CoIrLaSi$_2$ (I$\bar{4}$m2); LDA; density of states within about 0.4 eV of the Fermi level: 0.614 states/eV per atom
ZnAg$_2$Ca$_3$ (C2/m), Cd$_\text{Ag}$, 1 of 8 replaced; r²SCAN; density of states within about 0.4 eV of the Fermi level: 0.681 states/eV per atom
Nb3GaC2 (P63/mmc), Sc substituting for Nb (3-fold site), 1 in 24; r²SCAN+SOC; density of states within about 0.4 eV of the Fermi level: 0.316 states/eV per atom
Ga$_4$NiSc (P2$_1$/m), In$_\text{Ga}$ (2-fold site), 1 of 16 replaced; GGA-PBEsol; density of states within about 0.4 eV of the Fermi level: 0.314 states/eV per atom
CsUTiTe5 (Pmma); HSE06; density of states within about 0.4 eV of the Fermi level: 0.260 states/eV per atom; spin polarisation near the Fermi level: 10.28 %; largest spin moment on one atom: 1.990 μB
Nb$_7$TaAsP$_7$ (P2), neutral V$_\text{Nb}$ (site 5 of 5), 32 atoms per supercell; r²SCAN+SOC; density of states within about 0.4 eV of the Fermi level: 0.387 states/eV per atom
NbCo2 (Fd-3m), Mn substituting for Nb, 1 in 8; HSE06; density of states within about 0.4 eV of the Fermi level: 0.493 states/eV per atom; spin polarisation near the Fermi level: 1.39 %; net spin moment of the cell: 38.97 μB; largest spin moment on one atom: 4.158 μB
Ti3Nb2Al2C3 (R-3m); optB88-vdW; density of states within about 0.4 eV of the Fermi level: 0.363 states/eV per atom
Rh$_2$ZrSc (P4/mmm), W$_\text{Sc}$, 1 of 8 replaced; TM; density of states within about 0.4 eV of the Fermi level: 0.667 states/eV per atom
PdPtF$_5$ (C2/c), neutral Pt$_\text{Pd}$, 28 atoms per supercell; vdW-DF3-opt1; density of states within about 0.4 eV of the Fermi level: 0.428 states/eV per atom
ScMnFe2C (P4/mmm); v2-sregTM; density of states within about 0.4 eV of the Fermi level: 0.486 states/eV per atom; largest spin moment on one atom: 2.062 μB
Ga$_7$Fe$_5$Sc (Cm); v2-sregTM; density of states within about 0.4 eV of the Fermi level: 0.525 states/eV per atom; spin polarisation near the Fermi level: -14.29 %; largest spin moment on one atom: 2.400 μB